| crystal | symmetry | system | functional | remark | DOS within ~0.2 eV of E_F [states/eV per atom] |
|---|---|---|---|---|---|
| Mg₃PtAl₃Ge₂ | P-62m | - | r2SCAN+SOC | - | 0.203 |
| MgZnGa | P-6m2 | (11-20) surface, 8.7 Å film | DFT-PBEsol | doubtful | 0.435 |